Calculations on Ga5AlP6 (Cm) (+0.75% shear strain between [001] and [010]) with PET-OMAD-S (machine-learned potential) yield an E_strained − E_unstrained of 0.193 meV per atom and a shear stress τ of 0.382 GPa.
Calculations on In2AlN3 (P3m1) (+1% biaxial strain in the (10-10) plane) with SevenNet-0+D3(BJ) (machine-learned potential) yield an E_strained − E_unstrained of 2.178 meV per atom and an average in-plane stress (σxx + σyy)/2 (tensile > 0) of 2.491 GPa.
Calculations on RuPdGe2 (P2_1) (+2.4% biaxial strain in the (001) plane, other dimensions held) with DFT (PBE) yield an E_strained − E_unstrained of 12.67 meV per atom and an average in-plane stress (σxx + σyy)/2 (tensile > 0) of 5.010 GPa.
Calculations on NbW2Si6 (Fmmm) (+2% uniaxial strain along [001]) with CHGNet 0.3.0 (machine-learned potential) yield an E_strained − E_unstrained of 2.861 meV per atom and an axial stress under uniaxial loading (tensile positive) of 3.186 GPa.
Calculations on In2AlGaO6 (Cm) (+0.8% biaxial strain in the (001) plane) with DFT (PBEsol) yield an E_strained − E_unstrained of 0.432 meV per atom and an average in-plane stress (σxx + σyy)/2 (tensile > 0) of 1.111 GPa.
Calculations on InAlAsSb (Pmm2) (+3.6% uniaxial strain along [001], other dimensions held) with MACE-MPA-0+D3(BJ) (machine-learned potential) yield an E_strained − E_unstrained of 8.644 meV per atom and an axial stress under uniaxial loading (tensile positive) of 2.635 GPa.
Calculations on Hf3WO8 (Pmmm) (+2% biaxial strain in the (001) plane) with CHGNet 0.3.0 (machine-learned potential) yield an E_strained − E_unstrained of 7.556 meV per atom and an average in-plane stress (σxx + σyy)/2 (tensile > 0) of 5.487 GPa.
With MACE-MPA-0 (machine-learned potential), we obtain for IrRh2Co9 (P-62m) (+0.75% biaxial strain in the (0001) plane) an E_strained − E_unstrained of 1.958 meV per atom and an average in-plane stress (σxx + σyy)/2 (tensile > 0) of 3.405 GPa.
With PET-OMAD-S (machine-learned potential), we obtain for OsTcO6 (P4/mmm) (+1.5% uniaxial strain along [001]) an E_strained − E_unstrained of 4.840 meV per atom and an axial stress under uniaxial loading (tensile positive) of 7.857 GPa.
Calculations on PbSi3Ge4 (Amm2) (+2.25% shear strain between [001] and [010]) with PET-OMat-S+D3(BJ) (machine-learned potential) yield an E_strained − E_unstrained of 1.742 meV per atom and a shear stress τ of 1.045 GPa.
Calculations on Pb2ZrTiO6 (Amm2) (+2% uniaxial strain along [100], other dimensions held) with SevenNet-l3i5 (machine-learned potential) yield an E_strained − E_unstrained of 3.375 meV per atom and an axial stress under uniaxial loading (tensile positive) of 3.659 GPa.
With DFT (PBE), we obtain for Au3Bi3In2Sn (P3m1) (+1% biaxial strain in the (0001) plane) (remark: doubtful) an E_strained − E_unstrained of 1.014 meV per atom.
With PET-OMat-S+D3(BJ) (machine-learned potential), we obtain for ScInN2 (R-3m) (+0.75% biaxial strain in the (0001) plane) an E_strained − E_unstrained of 1.634 meV per atom and an average in-plane stress (σxx + σyy)/2 (tensile > 0) of 2.924 GPa.
Calculations on gamma-TiAl (P4/mmm) (+2.4% biaxial strain in the (100) plane) with MACE-MPA-0 (machine-learned potential) yield an E_strained − E_unstrained of 14.05 meV per atom and an average in-plane stress (σxx + σyy)/2 (tensile > 0) of 5.608 GPa.
With DFT (PBEsol), we obtain for SnGeTe2 (R-3m) (+2% uniaxial strain along [11-20], other dimensions held) an E_strained − E_unstrained of 3.240 meV per atom and an axial stress under uniaxial loading (tensile positive) of 1.867 GPa.
With revPBE, we obtain for an ultrathin sheet of SnSb2S2Te2 (+0.5% biaxial strain in its plane) an E_strained − E_unstrained of 0.243 meV per atom and a mean in-plane 2D stress (positive = tensile) of 0.425 N/m.
Calculations on Zr5Ge3 (P6_3/mcm) (+3% uniaxial strain along [0001]) with DFT (PBE) (remark: doubtful) yield an E_strained − E_unstrained of 11.47 meV per atom.
With DFT-LDA, we obtain for GaAlSb2 (P3m1) (+1% uniaxial strain along [1-100]) an E_strained − E_unstrained of 0.718 meV per atom and an axial stress under uniaxial loading (tensile positive) of 0.846 GPa.
With PET-OMat-S+D3(BJ) (machine-learned potential), we obtain for Ga2TeSe (P3m1) (+1.6% biaxial strain in the (0001) plane) an E_strained − E_unstrained of 4.001 meV per atom and an average in-plane stress (σxx + σyy)/2 (tensile > 0) of 1.445 GPa.
With DFT-LDA, we obtain for 2H-Ge (-1.2% biaxial strain in the (0001) plane) an E_strained − E_unstrained of 3.705 meV per atom and an average in-plane stress (σxx + σyy)/2 (tensile > 0) of -2.330 GPa.
Calculations on zinc-blende CuCl (F-43m) (+4.5% uniaxial strain along [110]) with DFT (PBEsol) yield an E_strained − E_unstrained of 4.094 meV per atom and an axial stress under uniaxial loading (tensile positive) of 1.678 GPa.
Calculations on GaB2N3 (Imm2) (+1.6% biaxial strain in the (001) plane) with PET-OMAD-S (machine-learned potential) yield an E_strained − E_unstrained of 6.461 meV per atom and an average in-plane stress (σxx + σyy)/2 (tensile > 0) of 8.470 GPa.
With PET-OMat-S (machine-learned potential), we obtain for HCdOCl (P6_3mc) (+2.4% uniaxial strain along [11-20]) an E_strained − E_unstrained of 1.540 meV per atom and an axial stress under uniaxial loading (tensile positive) of 1.216 GPa.
Calculations on an ultrathin sheet of ZrSnS2Se2 (+1% biaxial strain in its plane) with r2SCAN meta-GGA yield an E_strained − E_unstrained of 2.071 meV per atom and a mean in-plane 2D stress (positive = tensile) of 0.795 N/m.